First-principles data

compound	symmetry	system	method	result
SnY2SrTe2	P-3m1, #164	-	r2SCAN	cell volume per atom 32.5 Å3/atom
IrBaTe3	C2/c, #15	-	r2SCAN	formation energy -0.98 eV per atom
TiGeSb2S6	P6322	-	HSE06	calculated E_gap 0.63 eV
MoCoNiS4	P3m1, #156	-	r²SCAN+rVV10	density 5.17 g/cm³; E_hull (compound itself excluded from the hull) 78 meV atom⁻¹; cohesive energy (E_coh) 4.67 eV per atom; DOS(EF) 0.33 per eV per atom
SnScLaO5	Pbam, #55	-	r²SCAN+rVV10	cell volume per atom 13.6 Å3/atom
Rb3KB4F16 (001) surface	P-4m2, #115	-	r2SCAN	specific surface energy 0.14 J m-2
SnGeSi2	P2/m, #10	-	r2SCAN	total magnetic moment per atom 0.00 μB per atom
Co2Fe2VO10P	C2, #5	-	r²SCAN+U	total magnetic moment per atom 0.00 μB per atom
Tl6Se2S (10-10) surface	P31m, #157	-	r²SCAN+rVV10	specific surface energy 0.40 J m-2
AuAgCF6	P-1, #2	-	r²SCAN+rVV10	density 6.03 g/cm³; E_hull (compound itself excluded from the hull) 45 meV atom⁻¹; cohesive energy (E_coh) 3.77 eV per atom; DOS(EF) 0.03 per eV per atom
Al2Fe2Si3	C2/m, #12	-	r2SCAN	cell volume per atom 13.6 Å3/atom
Hf3Ta3Bi2	R32	(10-11) surface	r2SCAN	workfunction 3.55 eV
Be2SnSiAs4	I-4	-	GW (G0W0@HSE06)	calculated E_gap 1.66 eV
NbHfSi2	Pmma, #51	-	r2SCAN	total magnetic moment per atom 0.00 μB per atom
ReCuN2	P6_3/mmc, #194	-	r2SCAN	bulk modulus B0 273 GPa
Ga4MnCo3Ca8As4O12	P-42m, #111	-	r2SCAN	cell volume per atom 13.8 Å3/atom